Simulation summary

* tetragonal CuPd₉Sb₂ (P4/mmm): DFT (r2SCAN) (remark: metallic, and in good metals electrons carry most of the heat) bulk over shear modulus 3.52, longitudinal sound speed 4.50 km/s, transverse sound speed 2.04 km/s, mean sound speed 2.30 km/s, Debye temperature 275 K, minimum lattice thermal conductivity 0.77 W/(m K)
* hexagonal MnSiZr (P6̄2m): DFT (r2SCAN) states at the Fermi level 0.40 per eV per atom